Formula	Space group	Case	Method	Remark	Surface energy [J/m²]
CdZn3Se2Te2	Cm	(010) surface, 6.3 Å film	HISS	doubtful: it includes the strain energy of another functional's geometry	0.31
MoPt5(10-10) slab	P-62m, #189	12.4 Å thin film	MEAM (force field)	-	2.31